First-principles data

crystal	case	theory	remark	E_f (q = +1) [eV]	E_f (q = -1) [eV]
N on O's site in amorphous Ga-Zn oxide (Ga:Zn = 1:1)	at an O site originally bonded to Ga at 1.85 Å, Ga at 1.89 Å, Zn at 2.12 Å, Zn at 2.25 Å, Fermi level at the conduction band minimum, against ½N2 and ½O2	DD-PBE0	a learned potential made the glass; not checked against measurements, and a related check on crystals missed; one site in one model	7.17	2.92